intermetallic VNi9Sn2 [P4/mmm] | r²SCAN | magnetization M: 0.00 μ_B/atom
SrCuF4 (strontium copper fluoride) [I4/mcm] | r²SCAN | magnetization M: 0.00 μ_B/atom
Cs3AgF6 (cesium silver fluoride) [I4/mmm] | r²SCAN | magnetization M: 0.00 μ_B/atom
Ba5P4 (barium phosphide) [Cmce] | r²SCAN | magnetization M: 0.00 μ_B/atom
intermetallic Sc2Pd [Fd-3m] | r²SCAN | magnetization M: 0.00 μ_B/atom
Mg2AlSbN4 [Pmn21] | r²SCAN | magnetization M: 0.00 μ_B/atom
Mn2CoRhAs2 (manganese cobalt rhodium arsenide) [Pm] | r²SCAN | magnetization M: 1.11 μ_B/atom
MgAu2SnS4 (magnesium gold tin sulfide) [P2] | r²SCAN | magnetization M: 0.00 μ_B/atom
Mg2B2O5 [P21/c] | r²SCAN | magnetization M: 0.00 μ_B/atom
Pr5Fe2B6 (praseodymium iron boride) [R-3m] | r²SCAN (remark: 4f moments left out) | magnetization M: 0.00 μ_B/atom
Sb2Se5 [Fdd2] | r2SCAN+rVV10 | magnetization M: 0.00 μ_B/atom
C16 CuAl2 | r²SCAN | magnetization M: 0.00 μ_B/atom
intermetallic Cu13Ga2 [C2/m] | r²SCAN | magnetization M: 0.00 μ_B/atom
Hf3SnO8 (hafnium tin oxide) [P1] | r²SCAN | magnetization M: 0.00 μ_B/atom
orthorhombic perovskite BaPbO3 | r²SCAN | magnetization M: 0.00 μ_B/atom
InSn3Te4 (indium tin telluride) [P4/mmm] | r²SCAN | magnetization M: 0.00 μ_B/atom